crystal  space group  theory  mixing enthalpy with respect to R3 ScZn$_2$SbO$_6$ and R3 ScZn$_2$SbS$_6$ [meV/atom]
ScZn$_2$SbS$_5$O  P1  r2SCAN+rVV10  24.20